Computed values

crystal	space group	case	functional	remark	isotropic ¹¹⁵In hyperfine coupling a [MHz]	axial ¹¹⁵In hyperfine coupling b (A∥ = a + 2b) [MHz]
zinc-blende InP	F-43m	interstitial H, charge 0, spin 1/2, about C3v symmetry, nucleus: In with 4 P at 2.55 to 2.56 Å, 4.23 Å from the atom with the most spin, mean of 3 alike	PBEsol on HSE06 geometries	this charge is never the stable one; the isotropic part lacks core polarization	174	6.14